Simulation summary

amorphous HfO2 with 6.7 OH per nm², HfCl4 adsorbed on a full inhibitor layer of butylamine (bound by BuNH2 + OH* → C4H10N* + H2O; 4.2 per nm²), less one molecule per cell,, 1.19 nm² cell by transition-state theory on HSE06-D3(BJ)//r2SCAN+rVV10 (remark: not checked against measurements; one patch of a glass that a learned potential made; with estimated vibrations) → Arrhenius activation energy for molecular desorption (250 °C) 2.19 eV, log10 k_des (k_des in s⁻¹) for desorption of the intact molecule at 150 °C -9.0, log10 k_des (k_des in s⁻¹) for desorption of the intact molecule at 250 °C -4.0, log10 k_des (k_des in s⁻¹) for desorption of the intact molecule at 350 °C -0.6
bare W(110) slab, p-toluidine adsorbed, 1.13 nm² of surface per supercell by transition-state theory on r2SCAN+rVV10 → Arrhenius activation energy for molecular desorption (250 °C) 3.81 eV, log10(ν_des / s⁻¹) for desorption of the intact molecule at 250 °C 20.4, log10 k_des (k_des in s⁻¹) for desorption of the intact molecule at 150 °C -25.0, log10 k_des (k_des in s⁻¹) for desorption of the intact molecule at 250 °C -16.3, log10 k_des (k_des in s⁻¹) for desorption of the intact molecule at 350 °C -10.4, log10 k_des (k_des in s⁻¹) for desorption of the intact molecule at 450 °C -6.2
amorphous Al₂O₃ surface with an OH density of 7.2 nm⁻², tricarbonyl(cycloheptatriene)molybdenum adsorbed on a full inhibitor layer of acetic acid (bound by AcOH + OH* → C2H3O2* + H2O; 5.4 per nm²), less one molecule per cell,, 1.11 nm² of surface per supercell by transition-state theory on HSE06-D3(BJ)//r2SCAN+rVV10 (remark: not checked against measurements; one patch of a glass that a learned potential made; the reference layer relaxed to a lower form; the slab has a lower form; with estimated vibrations) → Arrhenius activation energy for molecular desorption (250 °C) 0.80 eV, log10 k_des (k_des in s⁻¹) for desorption of the intact molecule at 150 °C 8.4, log10 k_des (k_des in s⁻¹) for desorption of the intact molecule at 250 °C 10.2, log10 k_des (k_des in s⁻¹) for desorption of the intact molecule at 350 °C 11.4
methylated amorphous SiO2 (a model of SiOCH), with 2.8 Si-CH3 and 1.4 OH per nm², SiCl4 adsorbed, 1.45 nm² cell by transition-state theory on r2SCAN+rVV10 (remark: not checked against measurements; one patch of a glass that a learned potential made; the slab may have a lower form) → Arrhenius activation energy for molecular desorption (250 °C) 0.35 eV, log10(ν_des / s⁻¹) for desorption of the intact molecule at 250 °C 15.7, log10 k_des (k_des in s⁻¹) for desorption of the intact molecule at 150 °C 11.5, log10 k_des (k_des in s⁻¹) for desorption of the intact molecule at 250 °C 12.3, log10 k_des (k_des in s⁻¹) for desorption of the intact molecule at 350 °C 12.8
bare Mo(110) slab, (diisopropylamino)silane adsorbed on a full inhibitor layer of (dimethylamino)trimethylsilane (bound by SiMe3(NMe2) → SiC5H14N* + ½ H2; 2.0 per nm²), less one molecule per cell,, 1.54 nm² of surface per supercell by transition-state theory on rev-vdW-DF2//r2SCAN+rVV10 (remark: not checked against measurements; with estimated vibrations) → Arrhenius activation energy for molecular desorption (250 °C) 3.13 eV, log10 k_des (k_des in s⁻¹) for desorption of the intact molecule at 150 °C -18.6, log10 k_des (k_des in s⁻¹) for desorption of the intact molecule at 250 °C -11.5, log10 k_des (k_des in s⁻¹) for desorption of the intact molecule at 350 °C -6.6
amorphous Si₃N₄ with surface densities of 4.3 NH₂ and 4.3 NH per nm², MoO2Cl2 adsorbed on a full inhibitor layer of CF3COOH (bound by CF3COOH + NH2* → C2O2F3* + NH3; 3.4 per nm²), less one molecule per cell,, 1.16 nm² of surface per supercell by transition-state theory on r2SCAN+rVV10 (remark: not checked against measurements; one patch of a glass that a learned potential made; the slab has a lower form; with estimated vibrations) → Arrhenius activation energy for molecular desorption (400 °C) 0.98 eV, log10(ν_des / s⁻¹) for desorption of the intact molecule at 400 °C 17.9, log10 k_des (k_des in s⁻¹) for desorption of the intact molecule at 250 °C 8.5, log10 k_des (k_des in s⁻¹) for desorption of the intact molecule at 400 °C 10.6, log10 k_des (k_des in s⁻¹) for desorption of the intact molecule at 550 °C 11.9
bare Ru(0001), tricarbonyl(trimethylenemethane)ruthenium adsorbed on a full inhibitor layer of trichloro(propyl)silane (bound by Si(nPr)Cl3 → SiC3H7Cl* + 2 Cl*; 1.3 per nm²), 1.57 nm² cell by transition-state theory on rev-vdW-DF2//r2SCAN+rVV10 (remark: not checked against measurements; the inhibitors move aside, over an unknown barrier; with estimated vibrations) → Arrhenius activation energy for molecular desorption (250 °C) 1.11 eV, log10 k_des (k_des in s⁻¹) for desorption of the intact molecule at 150 °C 4.9, log10 k_des (k_des in s⁻¹) for desorption of the intact molecule at 250 °C 7.5, log10 k_des (k_des in s⁻¹) for desorption of the intact molecule at 350 °C 9.2
bare Cu(111) slab, (cyclopentadienyl)tris(dimethylamido)hafnium adsorbed on a full inhibitor layer of acetylacetone (enol) (bound by Hacac → C5H7O2* + ½ H2; 2.7 per nm²), less one molecule per cell,, 1.48 nm² of surface per supercell by transition-state theory on optB88-vdW//r2SCAN+rVV10 (remark: not checked against measurements; with estimated vibrations) → Arrhenius activation energy for molecular desorption (250 °C) 1.19 eV, log10 k_des (k_des in s⁻¹) for desorption of the intact molecule at 150 °C 4.9, log10 k_des (k_des in s⁻¹) for desorption of the intact molecule at 250 °C 7.6, log10 k_des (k_des in s⁻¹) for desorption of the intact molecule at 350 °C 9.4
amorphous TiO₂ surface with an OH density of 4.1 nm⁻², HfCl4 adsorbed on a full inhibitor layer of trimethoxy(propyl)silane (bound by Si(nPr)(OMe)3 + H* → SiC5H13O2* + CH4O; 2.0 per nm²), less one molecule per cell,, 1.46 nm² of surface per supercell by transition-state theory on ωB97M-V//r2SCAN+rVV10 (remark: not checked against measurements; one patch of a glass that a learned potential made; with estimated vibrations) → Arrhenius activation energy for molecular desorption (250 °C) 2.01 eV, log10 k_des (k_des in s⁻¹) for desorption of the intact molecule at 150 °C -6.1, log10 k_des (k_des in s⁻¹) for desorption of the intact molecule at 250 °C -1.5, log10 k_des (k_des in s⁻¹) for desorption of the intact molecule at 350 °C 1.6